First-principles data

| Formula | Space group | System | Theory | Remark | Result |
|---|---|---|---|---|---|
| Ti2Ta2N3 | I4/mmm | - | PET-OMat-S (machine-learned potential) | without LO-TO splitting | top optical phonon 664 cm-1 |
| delafossite ScCuO2 | R-3m | +4.5% biaxial strain in (11-20), no Poisson relaxation | PET-MAD-S 1.6 (machine-learned potential) | - | energy relative to the unstrained cell 57.33 meV/atom; mean in-plane stress, positive in tension 14.31 GPa |
| C12H16CdN2S8 | C2/m | - | rVV10 | - | volume 14 Å³/atom |
| Bi3Se3O | P6_3/m | - | SevenNet-0 (machine-learned potential) | - | energy of formation -0.5 eV/atom |